Calculated properties

DFT-PBEsol gives cubic Zn-Al compound ZnAl (Pm-3m) (in the ZnRh lattice) a density of states within about 0.2 eV of the Fermi energy of 0.307 states/eV per atom, an average electron speed at the Fermi level of 16.24 10⁵ m/s, an elastic stiffness coefficient c11 of 116.5 GPa, an elastic stiffness coefficient c12 of 173.1 GPa and an elastic stiffness coefficient c44 of 61.88 GPa.